DFT results

| Crystal | Space group | System | Method | Remark | Result |
|---|---|---|---|---|---|
| T′-phase La₂CuO₄ | - | - | vdW-DF2 | - | N(E) within ~0.4 eV of EF 0.272 states/eV per atom |
| tetragonal BaPtPdIn₂ | P4/nmm, no. 129 | - | r2SCAN | doubtful | N(E) within ~0.2 eV of EF 0.602 states/eV per atom |
| monoclinic NbO₂ | P2₁/c, no. 14 | (001)-oriented surface, 10.1 Å film | HSE06 | doubtful: this k-mesh is coarse for a metal | IP 5.2 eV |
| tetragonal MgMo₂Si₂ | P4/mbm, no. 127 | (100)-oriented surface, 9.9 Å film | rev-vdW-DF2 | - | N(E) within ~0.2 eV of EF 0.754 states/eV per atom |